compound	symmetry	case	theory	remark	result
ferruccite (sodium borofluoride)	Cmcm	-	DFT (r2SCAN)	doubtful	directionally averaged hole effective mass (harmonic mean) 6.034 m₀
Fe3CoPt4	C2/m	+0.5% uniaxial strain along [001]	PET-OMat-S (machine-learned potential)	-	volume 14 Å³/atom
HfNbCrN3	P3m1	+1% uniaxial strain along [0001]	DFT-PBEsol	-	volume 10 Å³/atom
PtHfS₄	P2/m	-	PBE+D3(BJ)	doubtful	direction-averaged optical dielectric constant 12.48; n∞ (orientational average) 3.533
ordered In₀.₂₅Ga₀.₅Al₀.₂₅As	Cm	-1.5% uniaxial deformation along [001]	TASK	-	directionally averaged hole effective mass (harmonic mean) 0.201 m₀
ordered AlSe₀.₇₅S₀.₂₅	P3m1	-	r²SCAN+D3(BJ)	-	ΔEf -0.9 eV per atom
SnHfSi₂O₈	I4̄m2	under biaxial strain of +2% in the (110) plane	MACE-MPA-0 (machine-learned potential)	-	strain energy 8.338 meV atom⁻¹; mean in-plane stress (negative in compression) 6.013 GPa
SnLa₂O₄	I4/mmm	-	DFT-PBE	-	DOS within ~0.2 eV of EF 0.370 states/eV per atom
ordered VTa₀.₅Nb₀.₅O₄	C2/m	+1.5% uniaxial deformation along [100]	DFT-PBE	-	volume 11 Å³/atom
CdPbSe₂	R3m	-	revPBE	-	directionally averaged hole effective mass (harmonic mean) 0.776 m₀
Ni2In-type NiFeGe	-	under biaxial strain of +1.6% in the (112̄0) plane	DFT-PBE	-	net spin moment 0.8 μ_B/atom
NiPt₃GeSi₃	Pm	at p = 4 GPa	DFT-PBE	-	DOS within ~0.2 eV of EF 0.266 states/eV per atom
Al3P2As	P3m1	-	PBEsol+D3(BJ)-ATM	-	static εr 11
Sc2InAl3Cd3O12	Cm	on the lattice of Sc2InAl3Mg3O12	DFT (r2SCAN)	-	average nearest-neighbor distance 1.897 Å; average distance from the Cd site to its 4 nearest neighbors 2.081 Å
ordered Mg₀.₂₅Hg₀.₂₅Zn₀.₅Te	P4̄m2	-	SCAN	-	calculated Eg (direct) 0.937 eV
ordered W₀.₅Mo₀.₅STe	P6̄m2	under biaxial strain of +4.5% in the (0001) plane	DFT-PBEsol	-	calculated E_gap 0.0 eV